Simulation summary

When PbPtO4 (P2/m, monoclinic) is calculated with SevenNet-l3i5 (machine-learned potential) (remark: without LO-TO splitting), the highest Γ-point phonon frequency is 637 1/cm.
We ran PET-MAD-S 1.6 (machine-learned potential) on AuAlS2 (R3m, rhombohedral) (remark: without LO-TO splitting) and found that its highest Γ-point phonon frequency is 477 1/cm.
We ran PET-OMat-S (machine-learned potential) on CuAgPtNiAl4 (Pmmm) (remark: without LO-TO splitting) and found that its highest Γ-point phonon frequency is 334 1/cm.
When VCuSn2 (P4/mmm) is calculated with DFT (PBEsol) (remark: not the ground state; doubtful; without LO-TO splitting), the highest Γ-point phonon frequency is 226 1/cm.
We ran rVV10 on C4H12AuN2O6 (C2/c, monoclinic) (on the lattice of C4H12CuN2O6) (remark: without LO-TO splitting) and found that its highest Γ-point phonon frequency is 3324 1/cm.
We ran PET-OMat-S (machine-learned potential) on AlBiTe (Pnma, orthorhombic) (remark: doubtful: it relaxed to a cell whose proportions differ from the given one's by over 8%; without LO-TO splitting) and found that its highest Γ-point phonon frequency is 312 1/cm.
When Ti5Ni4Pt (P4/mmm, tetragonal) is calculated with DFT (PBEsol) (remark: without LO-TO splitting), the highest Γ-point phonon frequency is 266 1/cm.
When ordered Cd0.5Hg0.5S0.25Se0.75 (R3m, rhombohedral) is calculated with Stillinger-Weber (force field) (remark: without LO-TO splitting), the highest Γ-point phonon frequency is 358 1/cm.
When Nb4Ru5Al (P4/mmm, tetragonal) is calculated with PET-OMat-S (machine-learned potential) (remark: without LO-TO splitting), the highest Γ-point phonon frequency is 347 1/cm.
When K2CdCl4 (C2/m) is calculated with r2SCAN meta-GGA (remark: without LO-TO splitting), the highest Γ-point phonon frequency is 239 1/cm.
We ran SevenNet-l3i5 (machine-learned potential) on TiAu2Ga (P4/mmm) (remark: doubtful: it relaxed to a cell whose proportions differ from the given one's by over 8%; without LO-TO splitting) and found that its highest Γ-point phonon frequency is 255 1/cm.
When ordered GaTe0.5Se0.5 (P-6m2, hexagonal) is calculated with rev-vdW-DF2 (remark: without LO-TO splitting), the highest Γ-point phonon frequency is 284 1/cm.
When In4Al3As4Sb3 (R3m, rhombohedral) is calculated with PET-OMAD-S (machine-learned potential) (remark: without LO-TO splitting), the highest Γ-point phonon frequency is 350 1/cm.
When In2SnCl4 (C2/m, monoclinic) is calculated with PET-OMat-S (machine-learned potential) (remark: without LO-TO splitting), the highest Γ-point phonon frequency is 187 1/cm.
When WIrNi4 (F-43m, cubic) is calculated with MACE-MPA-0 (machine-learned potential) (remark: without LO-TO splitting), the highest Γ-point phonon frequency is 403 1/cm.
When ordered Sc0.25Al0.5Ga0.25N (Cmmm, orthorhombic) is calculated with SevenNet-l3i5 (machine-learned potential) (remark: without LO-TO splitting), the highest Γ-point phonon frequency is 746 1/cm.